Simulation summary

crystal; case; theory; remark; work function φ [eV]
Bi2Sb2S3Te3; Pb substituting for Bi in a sheet, 1 in 4; r2SCAN+rVV10; doubtful; 5.44